First-principles data

Compound; Case; Method; Remark; log10[R(H/Si(110))/R(SiO2)] at T = 400 °C; log10[R(H/Si(110))/R(SiO2)] at T = 500 °C; log10[R(H/Si(110))/R(SiO2)] at T = 600 °C
Si(110) fully terminated by H, one per topmost Si atom, versus a-SiO2 bearing 4.1 OH nm⁻²; initial uptake of Si3H8 with no inhibitor, precursor partial pressure 10 Pa; transition-state theory on rev-vdW-DF2//r²SCAN+rVV10 (no better than guessing on published processes); "this method missed its lab check on sticking probabilities; first steps on ideal surfaces, not a film's selectivity; one patch of a glass that a learned potential made; the slab has a lower form; this approach missed its lab check on selectivity"; -7.7; -6.6; -5.7